r2SCAN+U gives Ruddlesden-Popper MnSr₂O₄ (for T = 300 K) a median mean free path (MFP) of heat-conducting phonons of 45 nm, a median speed of heat-carrying phonons of 3.6 km s⁻¹ and a median τph (heat carriers) of 12 ps.

r²SCAN gives Sr₂GeAsN [P2₁/m] (for T = 600 K) a median mean free path (MFP) of heat-conducting phonons of 7.3 nm, a median speed of heat-carrying phonons of 2.1 km s⁻¹ and a median τph (heat carriers) of 3.3 ps.

r²SCAN predicts that EuLi₂K₅F₁₀ [Pnma] (for T = 300 K) has a median mean free path (MFP) of heat-conducting phonons of 7.1 nm, a median speed of heat-carrying phonons of 2.2 km s⁻¹ and a median τph (heat carriers) of 3.2 ps.

r2SCAN+U gives Ti₂MnMgO₆ [R3] (for T = 300 K) a median mean free path (MFP) of heat-conducting phonons of 57 nm, a median speed of heat-carrying phonons of 4.3 km s⁻¹ and a median τph (heat carriers) of 10 ps.